Al5P4Sb (Cm), neutral Al vacancy (site 3 of 5), 50-atom cell by r2SCAN -> cell spin magnetic moment 1 μ_B, largest atomic spin magnetic moment 0.145 μ_B
cubic TiNb$_{3}$CN$_{3}$ (No. 221), neutral $\mathrm{V_{N}}$, 32-atom cell, from the pure elements by PBEsol -> defect formation energy 2.12 eV
FrLiZnPo2 (I-4m2) by PBEsol -> elastic constant C$_{13}$ 14.00 GPa, elastic constant C$_{33}$ 28.02 GPa, elastic constant C$_{44}$ 14.22 GPa, Poisson's ratio ν$_{H}$ in the Hill approximation 0.244, longitudinal sound velocity v$_{l}$ (polycrystalline) 2.308 km s⁻¹, polycrystalline shear wave velocity 1.344 km s⁻¹
Ag2IrBr6 (R-3) by LDA -> DOS within ~0.4 eV of E$_{F}$ 0.806 states/eV per atom